According to rev-vdW-DF2, HI adsorbed on (111)-oriented iridium after prior adsorption of 1.9 C₅H₅ groups per nm² (A = 1.61 nm²) (remark: the layer rearranges into a lower form than its reference) has a Bader net charge Q$_{ads}$ of -0.04 e, an adsorbate-induced work function change of 0.02 eV and a highest harmonic vibrational frequency of the adsorbate of 1968 cm^-1.

At the HSE06 on r²SCAN geometries level, a Zn atom (bonded to 4 O; 2.52 Å from the defect) at interstitial H (charge -1; as a hydroxyl; nearest metals Zn at 2.4 Å, Zn at 2.4 Å, Zn at 2.5 Å, Zn at 2.8 Å and In at 2.9 Å) in amorphous phase of In-Ga-Zn-O with 1:1:2 cation stoichiometry (remark: such values missed their lab check; a learned potential made the glass; it may ionize in a larger cell; metals trap two of the electrons, and in HSE06 such forms are almost never as stable as charge +1; includes a lasting rearrangement of the glass; the sign means little, as η is near 1) shows a zinc-67 quadrupolar coupling C_Q of -18.4 MHz.

According to PBE0-D3(BJ)/SMD//B3LYP-D4, the aqueous reaction Si(OH)$_{2}$F-NHSiH$_{3}$ + H$_{2}$F$_{3}$⁻ (Si–N scission, SiN_x cluster model) (extra explicit waters: 3, etchant: 1 M, mechanism: associative) (remark: this method missed its lab check) has a G(reactant complex) − G(separated reactants) at 25 °C of -1.5 kJ/mol, a free energy of TS1 (Si–F formation with H transfer) relative to the isolated reactants at 25 °C of 48.7 kJ/mol, a Gibbs free energy of the intermediate (adduct) relative to the separated reactants at 25 °C of -6.7 kJ/mol, a relative free energy of TS2 at 25 °C (Si-N cleavage, separated reactants taken as zero) of -0.5 kJ/mol and a ΔG of the product complex vs. separated reactants (25 °C) of -39.7 kJ/mol.

According to r²SCAN+rVV10, Ho-doped, O-deficient tetragonal Hf$_{0.5}$Zr$_{0.5}$O$_{2}$ (P42/nmc) with Ho on 12.5% of cation sites and compensating vacancies on 3.12% of O sites (fully relaxed, single Hf$_{14}$Zr$_{14}$Ho$_{4}$O$_{62}$ SQS) has a Z*(Ho), mean of 3.99 e, a Z*(Hf), mean of 5.23 e, a Z*(Zr), mean of 5.35 e and a Z*(O), mean of -2.65 e.

According to PBE0-D3(BJ)/SMD//B3LYP-D4, the aqueous cleavage of the Si-O bond of Si(OH)3-OAs(OH)2 (a cluster model of arsenic-doped oxide) by OH⁻ with N(CH3)4⁺ (with 3 extra water molecules treated explicitly, 1 mol L⁻¹ preassembled etchant, via an associative pathway) (remark: this method missed its lab check; the change with temperature is unreliable) has a base-10 logarithm of the per-bond Eyring rate in s⁻¹ at 80 °C and a pre-associated etchant concentration of 1 mol L⁻¹ of 5.6.

According to optB86b-vdW on r²SCAN geometries, Y impurity in trigonal V$_{2}$N (P$\bar{3}$1m) (chemical potentials bounded by the elemental phases or spontaneous vacancy formation, competing compounds not considered) (remark: the same calculation in r2SCAN missed its lab check) has an activation energy for V-vacancy-mediated diffusion at equilibrium under V-rich conditions, referenced to the most stable site of 4.98 eV and an equilibrium E$_{a}$ for V-vacancy-assisted diffusion from the ground-state site, N-rich of 3.34 eV.

According to CCSD(T)//ωB97X-D3(BJ), the gas-phase dissociative ionization e⁻ + AlCl2(NHtBu) → AlCl2 + NHtBu⁺ (rearranged) + 2 e⁻ (remark: not checked against measurements) has a minimum energy thermochemically required for the reaction at 0 K of 9.39 eV.

According to DFT-HSE06, diffusion of interstitial chlorine in cubic BAs (path: the lowest for long-range travel, charge -1) (remark: not checked against measurements) has a lowest eigenvalue of the saddle-point elastic dipole tensor relative to the orientation-averaged ground state (positive for lattice expansion) of -12.9 eV, a ΔP$_{2}$ (ΔP$_{1}$ ≤ ΔP$_{2}$ ≤ ΔP$_{3}$), principal values of the saddle-point elastic dipole minus the orientation-averaged ground-state dipole, positive = expansive of 4.1 eV and a max. principal value of the migration dipole tensor, transition state minus orientational average of the ground state (> 0 for expansion) of 5.2 eV.

According to DFT-PBEsol, the band of the antisymmetric N-H stretch of NH2 bonded to Hf and Si (one mode per cell) at the reacting site after the step N-Hf(NH2)(NMe2)2* + NH3 → N-Hf(NH2)2(NMe2)* + HNMe2 (earlier: Hf(NMe2)4 binds at N-H and loses NMe2 as HNMe2, then NH3 replaces the grafted group's NMe2 with NH2, releasing HNMe2) on (0001) surface of β-Si$_{3}$N$_{4}$ bearing 6.0 NH$_{2}$ and 6.0 NH per square nanometer (simulation cell of 1.5 nm²) (remark: such values missed their lab check in r2SCAN+rVV10; another conformer than in r2SCAN+rVV10; the product may have lower forms) has a wave number (harmonic) of 3446 cm^-1.

At the r²SCAN ΔSCF on r²SCAN+rVV10 geometries level, a Si atom (in CH3Cl2Si; bonded to C and 2 Cl, and to O of the surface) of reacted SiMeCl3 (split into CH3Cl2Si (on O and Zr) and Cl (on Zr)) on clean monoclinic ZrO$_{2}$($\bar{1}$11) surface (at a coverage of 0.75/nm²) (remark: not checked against measurements; other products may be lower) shows a core-level Si 2p3/2 binding-energy shift (relative to Si bonded to C and 3 Cl in gaseous SiMeCl3) of -1.13 eV, an initial-state part of the Si 2p3/2 shift (relative to Si bonded to C and 3 Cl in gaseous SiMeCl3) of -0.03 eV and a final-state (screening) part of the Si 2p3/2 shift (relative to Si bonded to C and 3 Cl in gaseous SiMeCl3) of -1.10 eV.

According to DFT-r2SCAN, iridium substituting for zinc (Ir$_{Zn}$) in orthorhombic ordered Mg$_{0.5}$Zn$_{0.5}$O (Pmc2$_{1}$) (atomically ordered alloy) has an iridium Bader net charge at a total defect charge of +3 of 1.89 e, an iridium Bader net charge at a total defect charge of +2 of 1.59 e, an iridium Bader net charge at a total defect charge of +1 of 1.25 e and an iridium Bader net charge at a total defect charge of 0 of 0.80 e.

At the DD-PBE0 on HSE06 geometries level, lanthanum substituting for hafnium (La$_{Hf}$) in monoclinic HfO$_{2}$ (P2$_{1}$/c) (charge +2, spin 3/2, about C1 symmetry, nucleus: Hf with 7 O at 2.00 to 2.31 Å, 7.45 Å from the atom with the most spin) (remark: a lower, rearranged state exists) shows a ∫(ρ↑ − ρ↓) dV over the atom's Voronoi cell of -0.013 electrons.